Calculated properties

| Crystal | Symmetry | System | Functional | Result |
|---|---|---|---|---|
| AlLu₃O₆ | Cmc2₁ | at 300 K | r²SCAN | ω at 50% κ_ph accumulation (100 nm grains) 67 cm^-1; ω at 90% κ_ph accumulation (100 nm grains) 287 cm^-1 |
| L12 TiPt3 | Pm-3m | - | r²SCAN | formation energy from the elements -0.92 eV atom⁻¹ |
| Sr2MgSbAs | Cmc21 | - | r²SCAN+rVV10 | average volume per atom 31.2 A^3/atom |
| Cs₂O₃Pb | Cmcm | holes | HSE06 with spin–orbit coupling | S (900 K, doping 1e+18 cm⁻³) 744 μV/K; S (900 K, doping 1e+19 cm⁻³) 545 μV/K; S (900 K, doping 1e+20 cm⁻³) 347 μV/K; S (900 K, doping 1e+21 cm⁻³) 149 μV/K |